Computed values

Task: estimate the r²SCAN result for Th<sub>7</sub>Rh<sub>3</sub> (space group No. 186).
Answer: Fermi-level density of states 1.04 per eV per atom

Q: What does r²SCAN give for ZnGaBi (space group No. 216)?
A: The Fermi-level density of states is 0.050 per eV per atom.

Q: What does r²SCAN give for Mg<sub>3</sub>IrAl<sub>3</sub>Ge<sub>2</sub> (space group No. 189)?
A: The Fermi-level density of states is 0.43 per eV per atom.

Task: estimate the r²SCAN result for La<sub>2</sub>Rh<sub>6</sub>B (space group No. 225).
Answer: Fermi-level density of states 0.81 per eV per atom

Q: What does r²SCAN give for HfCu<sub>2</sub>Ga<sub>3</sub> (space group No. 65)?
A: The Fermi-level density of states is 0.31 per eV per atom.

Q: What does r²SCAN give for ordered MgIn<sub>0.5</sub>Al<sub>0.5</sub> (space group No. 166)?
A: The Fermi-level density of states is 0.37 per eV per atom.

Task: estimate the r²SCAN result for MgTi<sub>2</sub>NiPt<sub>2</sub>Zn<sub>2</sub> (space group No. 115).
Answer: Fermi-level density of states 0.28 per eV per atom

Q: What does r²SCAN give for CaNiGa<sub>3</sub>Ge (space group No. 107)?
A: The Fermi-level density of states is 0.30 per eV per atom.

Q: What does r²SCAN give for B19 TiPd?
A: The Fermi-level density of states is 0.91 per eV per atom.

Q: What does r²SCAN give for Pd2SmSi (space group Pnma, orthorhombic)?
A: The Fermi-level density of states is 0.39 per eV per atom.

Q: What does r2SCAN+U give for Ba7Fe(BO3)6 (space group R-3)?
A: The Fermi-level density of states is 0.38 per eV per atom.

Q: What does r²SCAN give for ScCrRh2 (space group P4/mmm)?
A: The Fermi-level density of states is 0.65 per eV per atom.